Simulation summary

HSE06 gives Ho7FeI12 (R-3) (remark: 4f levels left out) a calculated energy band gap of 0.52 eV.
r2SCAN predicts that SnPt₆Ni (P4/mmm) has a calculated energy band gap of 0.00 eV.
HSE06 gives AcTl₂SbTe₄ (P2/m) a calculated energy band gap of 0.45 eV.
r2SCAN+rVV10 gives Y5SnTe4 (I4/m) a calculated energy band gap of 0.00 eV.